Within PBEsol, a neutral gallium antisite on the phosphorus site (next to 4 In) in GaIn2P3 [Pmn2_1] (24-atom cell, μi = μi(pure element)) (remark: doubtful) is found to have a formation energy E_f of 2.05 eV.
A neutral arsenic antisite on the gallium site (next to 2 As and 2 P) in Ga4NPAs2 [Amm2] (32-atom cell, μi = μi(pure element)) was studied in HSE06 (remark: doubtful: it includes the strain energy of another functional's geometry), where its formation energy E_f equals 1.46 eV.
A neutral phosphorus vacancy defect (site 3 of 4) in Al6InP7 [I-4m2] (28-atom cell, μi = μi(pure element)) was studied in HSE06 (remark: doubtful: it includes the strain energy of another functional's geometry), where its formation energy E_f equals 4.52 eV.
Within r²SCAN, a neutral tantalum antisite on the iridium site in Ir2TaMg [P4/mmm] (32-atom cell, μi = μi(pure element)) is found to have a formation energy E_f of 2.32 eV.
Within SevenNet-l3i5 (machine-learned potential), a neutral selenium antisite on the tin site (next to 3 S and 3 Se) in SnPb3S3Se [Cm] (48-atom cell, μi = μi(pure element)) is found to have a formation energy E_f of 1.16 eV.
Within SevenNet-0 (machine-learned potential), a neutral lanthanum vacancy defect (next to 9 Te) in La4SbTe7 [P-4m2] (24-atom cell, μi = μi(pure element)) is found to have a formation energy E_f of 4.81 eV.
Within HSE06, a neutral interstitial carbon atom in Au3Nb13 [Pmmm] (in the niobium-rich limit, using a cell of 32 atoms) (remark: doubtful: it includes the strain energy of another functional's geometry) is found to have a formation energy E_f of 0.71 eV.
Within MACE-MPA-0 (machine-learned potential), a neutral potassium antisite on the cesium site in InK2CsCl6 [R3] (40-atom cell, μi = μi(pure element)) is found to have a formation energy E_f of 0.12 eV.
A neutral aluminum vacancy defect (site 8 of 9) in Al9NiPt5 [P3m1] (45-atom cell, μi = μi(pure element)) was studied in r²SCAN, where its formation energy E_f equals 2.96 eV.
A neutral yttrium vacancy defect (site 1 of 2) in SnY4N2S [P-6m2] (32-atom cell, μi = μi(pure element)) was studied in HSE06 (remark: doubtful: it includes the strain energy of another functional's geometry), where its formation energy E_f equals 2.97 eV.
A neutral lanthanum vacancy defect in AgLaBaS3 [P2_1/m] (24-atom cell, μi = μi(pure element)) was studied in MS0 (remark: doubtful: it includes the strain energy of another functional's geometry), where its formation energy E_f equals 8.30 eV.
A neutral iron self-interstitial in Fe2ThSi2 [I4/mmm] (25-atom cell, μi = μi(pure element)) was studied in SevenNet-l3i5 (machine-learned potential), where its formation energy E_f equals 1.79 eV.